Calculated properties

| Formula | Space group | Functional | Perceptual lightness L* | CIELAB a* (+ red, − green) | Color parameter b* | Chroma C* |
|---|---|---|---|---|---|---|
| InZnSb₂ | I4̄2d | r²SCAN+rVV10 | 56 | -8 | -9 | 12 |
| Al₁₁Ca₃ | Immm | r2SCAN | 84 | 0.00 | -4 | 4 |